DFT results

| formula | symmetry | case | functional | remark | result | lab value |
|---|---|---|---|---|---|---|
| (11$\bar{2}$0) In$_{2}$AlAs$_{3}$ surface | P3m1 | 6.4 Å slab | DFT (PBE) | - | electron affinity 4.56 eV | - |
| ordered Sc$_{0.6}$Al$_{0.4}$N | C2/m | silicon on the nitrogen site (Si$_{N}$) (next to 4 Al and 2 Sc), 1 out of 15 | DFT (PBEsol) | - | net spin moment of the cell 0.926 μB; largest spin moment on one atom 0.193 μB | - |
| CdTeMoO6 | P-421m | sheet, 2 layers | PBE+D3(BJ) | - | cleavage energy 0.53 J/m² | - |
| (11$\bar{2}$0) CoAgCu surface | P3m1 | 4.0 Å slab | DFT (PBEsol) | not the ground state | work function 4.49 eV | - |
| MgZn$_{2}$O$_{3}$ | P2$_{1}$ | antimony on the magnesium site (Sb$_{Mg}$), 1 out of 4 | DFT (PBE) | - | lattice constant a 3.323 Å; lattice constant b 5.452 Å; lattice constant c 8.686 Å; mean distance from the doped site to its 4 nearest neighbours 2.218 Å; change in volume per atom 4.449 % | - |
| CdGa2Se4 | C2 | under +1.5% of biaxial strain in the (110) plane | optB86b-vdW | - | calculated widest gap near the Fermi level 1.143 eV; calculated gap between filled and empty levels 1.143 eV | unstrained CdGa2Se4 (defect chalcopyrite, I-4): band gap 2.43 eV (298 K) |
| MnP-type IrSi | Pnma | (001) surface, 6.3 Å film | PET-MAD-S 1.6 (machine-learned potential) | - | surface energy 2.16 J/m² | - |
| (11$\bar{2}$0) PdCoOSe surface | R3m | 4.8 Å slab | DFT (PBE) | - | surface energy 0.57 J/m² | - |
| Pd$_{3}$Au$_{2}$CuSn$_{6}$ | P$\bar{3}$m1 | - | SevenNet-0 (machine-learned potential) | - | bulk modulus 83 GPa | - |
| (110) Ti$_{2}$CN surface | P4/mmm | 6.4 Å slab | DFT (PBE) | - | calculated band gap 0.00 eV | - |
| ordered Ga$_{0.75}$Al$_{0.25}$N | Cm | - | MACE-MPA-0 (machine-learned potential) | - | formation energy -0.77 eV per atom | - |
| VNiP | F$\bar{4}$3m | - | DFT (PBEsol) | - | formation energy -0.36 eV per atom | - |
| (11$\bar{2}$0) Ti$_{2}$InC MAX phase surface | - | 6.2 Å slab | PET-MAD-S 1.6 (machine-learned potential) | - | surface energy 2.32 J/m² | - |
| MgAgAs-type ScAuSn | - | - | r2SCAN+rVV10 | - | calculated band gap 0.22 eV | - |
| Bi$_{2}$Se$_{3}$ | - | free-standing 2D crystal, with +1% equibiaxial strain applied in the sheet plane | DFT (PBE) | - | ionization energy 6.04 eV | - |
| (100) ordered Sc$_{0.6}$Ga$_{0.4}$N surface | C2/m | 7.0 Å slab | DFT-LDA | - | mean distance to the nearest neighbour 2.016 Å; distance between the film's outermost nuclei 6.218 Å; shortest distance between two atoms 1.917 Å | - |
| Sc3GaN4 | R-3m | Co substituting for Ga, 1 in 4 | DFT-LDA | doubtful: it includes the strain energy of another functional's geometry | substitution energy 0.65 eV | - |
| In3AsP2 | Cc | - | PET-OMat-S (machine-learned potential) | - | transverse speed of sound in a polycrystal 2.477 km/s; elastic Debye temperature 271.9 K | - |
| ordered GeS$_{0.5}$Se$_{1.5}$ | P3m1 | antimony on the selenium site (Sb$_{Se}$) (site 1 of 3), 1 out of 12 | PET-OMat-S (machine-learned potential) | doubtful: it includes the strain energy of another functional's geometry | substitution energy 0.00 eV | - |
| hcp In | P6$_{3}$/mmc | aluminum at a substitutional site (Al$_{In}$), 1 out of 36 | PET-OMat-S (machine-learned potential) | - | substitution energy 0.51 eV | - |
| (010) MgSnO$_{2}$ surface | P2$_{1}$/m | 7.0 Å slab | DFT-LDA | - | ionization energy 4.88 eV | - |
| PtS2 | P-3m1 | sheet, 4 layers | PBE+D3(BJ) | - | electron affinity 4.86 eV | - |
| (11$\bar{2}$0) ordered Mg$_{0.25}$Cd$_{0.75}$S$_{0.5}$Te$_{0.5}$ surface | R3m | 10.8 Å slab | DFT (PBE) | - | ionization energy 5.38 eV | - |
| HfZr2Ti2N5 | Cm | neutral Ti vacancy (site 1 of 2), 30-atom cell | DFT (r2SCAN) | - | density of states within about 0.4 eV of the Fermi level 0.256 states/eV per atom | - |